Simulation summary

Within transition-state theory on r2SCAN+rVV10, the reaction Si-O + HCl → Si-Cl + H-O of one molecule with one Si-O bond in amorphous SiOₓ with x = 1.5 (modelled as Si44O66) (at one 1.63 Å bond picked as typical, with the attacked Si bonded to 4 O, and the leaving O to 2 Si at an angle of 156° to the bond) (remark: not checked against measurements; the glass is a bond-switching model; may be several orders of magnitude too high; no tunnelling or back reaction) is found to have a log10 of the rate constant in s⁻¹ (once the molecule is beside the bond, 25 °C) of -15.8 and a log10 of the rate per bond in s⁻¹ (in equilibrium with the gas at 1 bar, 25 °C) of -21.7.